{"formula": "CH₈BN", "sg": "Pnma", "xc": "r²SCAN+rVV10", "avg. Bader vol. (C) [Å3]": 9.7, "avg. Bader vol. (H) [Å3]": 7.4, "avg. Bader vol. (B) [Å3]": 3.0, "avg. Bader vol. (N) [Å3]": 11.8}
{"formula": "Ti3AlO", "sg": "Cmcm", "xc": "r2SCAN meta-GGA", "ΔHf [eV per atom]": -1.4}
{"formula": "Ga₈PtLa₂", "sg": "P4/mmm", "xc": "r2SCAN meta-GGA", "lanthanum 5d occupation number per atom": 2.6, "DOS-weighted average of E − EF over occupied La 5d states [eV]": -2.76, "lanthanum 4f occupation number per atom": 0.2, "DOS-weighted average of E − EF over occupied La 4f states [eV]": -1.50, "platinum 5d occupation number per atom": 8.9, "DOS-weighted average of E − EF over occupied Pt 5d states [eV]": -4.38}
{"formula": "Li2Mg3F8", "sg": "Cmce", "xc": "r2SCAN meta-GGA", "formation energy relative to the convex hull [meV/atom]": 52, "atomization energy per atom [eV per atom]": 4.76, "mass per unit volume [g/cm3]": 2.78}
{"formula": "Hf4FeRu3", "sg": "Pmmm", "xc": "r2SCAN meta-GGA", "g(EF) [per eV per atom]": 0.22}
{"formula": "Na₂PbO₆H₆", "sg": "R3̄", "xc": "r²SCAN+rVV10", "average Na Bader charge [e]": 0.88, "average Pb Bader charge [e]": 2.16, "average O Bader charge [e]": -1.23, "average H Bader charge [e]": 0.57}
{"formula": "C₁₄H₁₇FN₂O₂S", "sg": "P2₁", "xc": "r²SCAN+rVV10", "b-axis hole mass mh,b [mₑ]": 6.3, "effective mass of holes in the a direction [mₑ]": 10}
{"formula": "CaNi2(PO4)2", "sg": "R-3", "xc": "r²SCAN+U shifted to the HSE06 gap", "long-wavelength index of refraction": 1.77, "high-frequency dielectric constant": 3.12, "refractive index at 589 nm": 1.79, "Δn(λ → ∞)": 0.001, "Δn(589 nm)": 0.001, "Abbe value": 55}
{"formula": "ZnAg₂F₅", "sg": "Cmcm", "xc": "r2SCAN meta-GGA", "PDOS(EF) of silver 4d orbitals per eV per atom of Ag": 0.60, "PDOS(EF) of zinc 3d orbitals per eV per atom of Zn": 0.017, "PDOS(EF) of fluorine 2p orbitals per eV per atom of F": 0.11}
{"formula": "Cu₂Pt₄Mg₂B", "sg": "I4/mmm", "xc": "r2SCAN meta-GGA", "V/N [A^3/atom]": 14}
{"formula": "SnCuLa₃S₇", "sg": "P6₃", "xc": "HSE06 hybrid DFT", "theoretical smallest direct gap [eV]": 2.90, "theoretical fundamental gap including spin–orbit effects [eV]": 2.86, "theoretical smallest same-k valence-to-conduction gap with SOC [eV]": 2.89}
{"formula": "PbFrF₃", "sg": "R3c", "xc": "r²SCAN with spin–orbit coupling", "valence-band spin-splitting energy [meV]": 30, "linear-in-k valence-band spin-splitting parameter [eV Å]": 0.45, "spin splitting ΔCB [meV]": 230, "spin-splitting strength α in the conduction band [eV Å]": 1.4}
{"formula": "Ga₂Ru₃V", "sg": "P4/mmm", "xc": "r2SCAN meta-GGA", "unsigned quadrupole coupling constant (QCC) of Ga [MHz]": 3.46, "highest pure quadrupole resonance frequency of gallium [MHz]": 1.73}
{"formula": "Rh₂SeSBr₂", "sg": "Cm", "xc": "HSE06 hybrid DFT", "theoretical smallest direct gap [eV]": 1.83, "theoretical fundamental gap including spin–orbit effects [eV]": 1.76}
{"formula": "ThCu₂Rb₂Te₄", "sg": "C2/m", "xc": "r²SCAN+rVV10 shifted to the HSE06 gap", "long-wavelength index of refraction": 2.69, "high-frequency dielectric constant": 7.25, "refractive index at 589 nm": 3.14, "Δn(λ → ∞)": 0.265, "Δn(589 nm)": 0.585, "direct-transition absorption onset at α = 1 × 10⁴ cm⁻¹ [eV]": 1.61}
{"formula": "Y2AlSi", "sg": "Pmc21", "xc": "r2SCAN meta-GGA", "logarithmic volume derivative of the magnetic moment": 0.29, "bulk modulus of elasticity [GPa]": 79.4}
{"formula": "PuS2", "sg": "P4/nmm", "xc": "r2SCAN meta-GGA", "g(EF) [per eV per atom]": 0.34}
{"formula": "Ag₂La₂O₂TeS", "sg": "P4mm", "xc": "r2SCAN meta-GGA", "formation energy relative to the convex hull [meV/atom]": 39, "atomization energy per atom [eV per atom]": 5.23, "mass per unit volume [g/cm3]": 6.91, "ΔEf with SOC [eV per atom]": -2.160}
{"formula": "Sn₂P₂S₆", "sg": "R3̄", "xc": "r²SCAN+rVV10", "tin 5s occupation number per atom": 1.9, "mean energy of the filled tin 5s states measured from the valence band edge [eV]": -5.42, "tin 5p occupation number per atom": 1.5, "phosphorus 3p occupation number per atom": 2.9, "sulfur 3p occupation number per atom": 4.5, "mean energy of the filled sulfur 3p states measured from the valence band edge [eV]": -3.11}
{"formula": "NiCuRb₂O₄", "sg": "Fdd2", "xc": "r²SCAN+U shifted to the HSE06 gap", "RI at 589 nm (along a)": 2.15, "nb(589 nm)": 1.89, "c-axis refractive index at 589 nm": 1.54}
{"formula": "Ce2Ir7", "sg": "R-3m", "xc": "r2SCAN meta-GGA", "V/N [A^3/atom]": 18}
{"formula": "Sr2CaPt4In3", "sg": "P-4m2", "xc": "r2SCAN meta-GGA", "interband ε2 at 3 eV": 8.2, "interband ε2 at 5 eV": 5.0}
{"formula": "CuFrBr₂", "sg": "P4₂/m", "xc": "r²SCAN+rVV10", "ΔHf [eV per atom]": -1.1}
{"formula": "InPdSrBa", "sg": "R3m", "xc": "r²SCAN+rVV10", "magnetization M [Bohr magnetons per atom]": 0.0}